Calculated properties

the reaction RuO3* → RuO2* + O* on Ru(0001) precovered with 5.9 I per nm², 1.02 nm² cell by harmonic transition-state theory on optB88-vdW//rev-vdW-DF2 (remark: the same calculation in rev-vdW-DF2 missed its lab check on clean surfaces' barriers; the saddle has no imaginary mode on a rigid slab; any barrier to entering the layer is left out) → log10 of the reactive sticking probability at 300 °C, assuming no blocking by the layer 0.0
H-transfer step from adsorbed WO₂(C₂H₅)Cl to the W(110) surface, WO₂(C₂H₅)Cl* → WO₂(C₂H₄)Cl* + H* by RPBE//rev-vdW-DF2 → Ea from the adsorbed reactant 1.56 eV